AlIrZrBe (P-43m, No. 215) was studied in r2SCAN-L, where its average DOS within approximately ±0.4 eV of the Fermi level equals 0.512 states/eV per atom. LuSc3O6 (R-3) was studied in GGA-PBEsol (remark: doubtful), where its hole effective mass (harmonic mean over directions) equals 1.220 mₑ. AlCsS2 (R-3m, No. 166) was studied in HSE06 hybrid DFT, where its average volume per atom equals 23 Å^3/atom. BaLaGe2 (Cmcm) was studied in HSE12s, where its calculated band gap equals 0.0 eV. L12 Cu3Pt (+3% uniaxial strain along [110], other dimensions held) was studied in r2SCAN-L, where its average DOS within approximately ±0.2 eV of the Fermi level equals 0.410 states/eV per atom. ordered ScTe0.5S0.5 (R-3m, No. 166) was studied in r2SCAN meta-GGA, where its formation energy per atom equals -1.7 eV/atom. Within r2SCAN meta-GGA, ZrFeMnGe2 (I-4m2, No. 119) (at 1.5 GPa) is found to have an average DOS within approximately ±0.2 eV of the Fermi level of 0.482 states/eV per atom, a spin polarization near the Fermi level of 39.15 % and a largest on-site spin moment of 2.885 Bohr magnetons. Within r2SCAN meta-GGA, ZnPd3Lu2Si4 (P-4m2, No. 115) is found to have an average volume per atom of 17 Å^3/atom.